Simulation summary

Within DFT (r2SCAN), non-crystalline Hf-Al-O (cation ratio Hf:Al = 56:44) (remark: a learned potential made the glass) is found to have a static dielectric constant of 15.4.

non-crystalline silicon-arsenic-tellurium-selenium (8 at.% Si, 16 at.% As, 59.3 at.% Te and 16.7 at.% Se) was studied in r²SCAN+D3 (remark: a learned potential made the glass), where its theoretical gap without tail states equals 1.08 eV.